Calculated properties

[hybrid DFT (HSE06)] monoclinic ZrO2 [P21/c], Al on Zr's site next to N on O's site, charge +3, spin 1/2, on the O site with 3 Zr at a mean 2.09 Å, about C1 symmetry, nucleus: Zr with 7 O at 2.03 to 2.40 Å, 3.38 Å from the atom with the most spin (remark: the isotropic part is numerically unsure by about 3 MHz; the isotropic part lacks core polarization): zirconium-91 principal hyperfine coupling (smallest in magnitude) = -3.81 MHz, ⁹¹Zr hyperfine interaction tensor eigenvalue of second-largest magnitude = -3.92 MHz, A(⁹¹Zr) principal value (largest in magnitude) = -7.11 MHz
[hybrid DFT (HSE06)] ordered Hf₀.₅Zr₀.₅O₂ [#7], C on the O site adjacent to Sc on the Hf site, polar orthorhombic phase, Hf and Zr in alternate (001) planes, charge 0, spin 1/2, on the O site with 2 Hf and 1 Zr at a mean 2.11 Å, about C1 symmetry, nucleus: Zr with 6 O at 2.04 to 2.34 Å and 1 C at 2.36 Å, 2.36 Å from the atom with the most spin (remark: this charge is never the stable one; the isotropic part is numerically unsure by about 3 MHz; the isotropic part lacks core polarization): zirconium-91 principal hyperfine coupling (smallest in magnitude) = -71.8 MHz, ⁹¹Zr hyperfine interaction tensor eigenvalue of second-largest magnitude = -72.0 MHz, A(⁹¹Zr) principal value (largest in magnitude) = -98.6 MHz